DFT results

According to RPBE//r2SCAN+rVV10, the reaction OH(surface) + 1/2 Cl2(g) → Cl(surface) + 1/2 O2(g) + 1/2 H2(g) on Cl-exchanged OH,H-co-terminated Ge(100)-(2×1) (one OH and one H per dimer, every OH on the same side of the row) with 2.3 OH per nm² converted to Cl (cell area 1.28 nm²) (remark: r2SCAN+rVV10 missed its lab check on metals) has a mean differential reaction energy over the range from zero to this coverage of 0.90 eV.